Task: estimate the r2SCAN-D4/SMD//B3LYP-D4 with no outer waters result for the aqueous conversion of [Co(C5H7O2)(OH)(H2O)3]⁺ (octahedral, singlet, ligand bound by 2 carbonyl O) to [Co(C5H7O2)(OH)(H2O)3]⁺ (octahedral, quintet, ligand bound by 2 carbonyl O) (ligand, in any protonation state: acetylacetonate) (remark: not checked against measurements).
Answer: standard Gibbs energy change (ΔG°, 25 °C) 22.1 kJ/mol

Task: estimate the binary-encounter-Bethe (BEB) theory on G0W0 levels//ωB97X-D3(BJ) result for gaseous BMe(NEtMe) (name: (ethylmethylamido)(methyl)boron) (remark: not checked against measurements).
Answer: total EI cross section (50 eV) 15.9 Å², total EI cross section (70 eV) 16.7 Å², total EI cross section (100 eV) 16.1 Å², total EI cross section (200 eV) 12.6 Å², total EI cross section (500 eV) 7.34 Å² and total EI cross section (1000 eV) 4.43 Å²